Calculated properties

KGeH3 in P21/m was studied in PBEsol+D3(BJ) (remark: doubtful: it includes the strain energy of another functional's geometry), where its enthalpy of formation equals -0.15 eV per atom.

Within HSE06, HgIn4P4Se in R3m is found to have an enthalpy of formation of -0.34 eV per atom.

Within MACE-MPA-0 (machine-learned potential), Sn2CdZnP3As in P1, triclinic is found to have an enthalpy of formation of -0.15 eV per atom.

InAg5F8 in C2/m, monoclinic was studied in PET-MAD-S 1.6 (machine-learned potential), where its enthalpy of formation equals -1.61 eV per atom.

Cs2PbZn2S4 in C2/m was studied in MACE-MPA-0+D3(BJ) (machine-learned potential), where its enthalpy of formation equals -0.98 eV per atom.

Within PBEsol, Rb3ClBr2 in P-3m1, trigonal is found to have an enthalpy of formation of -1.90 eV per atom.

Within r2SCAN+rVV10, Na3HCl2 in P-3m1 is found to have an enthalpy of formation of -1.50 eV per atom.

Within PBEsol, InGa3Al2P6 in C222 is found to have an enthalpy of formation of -0.42 eV per atom.

Within r2SCAN, Li2AgNa3Sb2 in P3m1, trigonal is found to have an enthalpy of formation of -0.52 eV per atom.

BiTlS2 in R-3m, rhombohedral was studied in PBEsol, where its enthalpy of formation equals -0.44 eV per atom.

Within MACE-MPA-0 (machine-learned potential), Pb2CuO4 in I4/mmm is found to have an enthalpy of formation of -0.86 eV per atom.

Within PBEsol, InB3N4 in P-43m is found to have an enthalpy of formation of -0.35 eV per atom.

Within AM05, tetragonal VLaO4 is found to have an enthalpy of formation of -3.09 eV per atom.

PdZn3 in P63/mmc was studied in optB86b-vdW, where its enthalpy of formation equals -0.32 eV per atom.

Within MACE-MPA-0 (machine-learned potential), AlTi4N2S in P-6m2, hexagonal is found to have an enthalpy of formation of -1.41 eV per atom.

Within MACE-MPA-0 (machine-learned potential), BaIrNiGa in R3m is found to have an enthalpy of formation of -0.32 eV per atom.